Computed values

r²SCAN run on Y₂MnO₂Se₂ (P4̄m2) finished: theoretical bandgap = 2.33 eV
HSE run on V₂Ru₃Si₂ (R3m) finished: theoretical bandgap = 0.76 eV
HSE run on Na3LaBi2S6 (C2/m) finished: theoretical bandgap = 2.96 eV
HSE run on CoCr(PO₄)₂ (P2₁/m) finished: theoretical bandgap = 2.30 eV
HSE run on NiPdV₂O₈ (P3̄m1) finished: theoretical bandgap = 2.67 eV
HSE run on Co(H₂PO₂)Cl·H₂O (Pbca) finished: theoretical bandgap = 4.82 eV
HSE run on Np₂BrF₆ (C2/m) finished: theoretical bandgap = 0.26 eV
HSE run on MgBeS₂ (Cm) finished: theoretical bandgap = 4.30 eV
r2SCAN+U run on Mg₃₁NiO₃₂ (Pm3̄m) finished: theoretical bandgap = 4.41 eV
HSE run on C₆H₉F₆NdO₉ (P1̄) (remark: 4f levels left out) finished: theoretical bandgap = 6.41 eV
r2SCAN+U run on FeCrV₂O₈ (C2/m) finished: theoretical bandgap = 1.86 eV
HSE run on AgCrTiS₄ (P2₁/m) finished: theoretical bandgap = 0.00 eV
HSE run on CaMg2MnSe4 (I4/mmm) finished: theoretical bandgap = 2.21 eV
r2SCAN+U run on LiNiF4 (C2/m) finished: theoretical bandgap = 1.52 eV
GW (G0W0 from r2SCAN) run on Zn₂GaPN₄ (I4̄) finished: theoretical bandgap = 4.13 eV
HSE run on LiMnNpS₄ (C2/c) finished: theoretical bandgap = 0.87 eV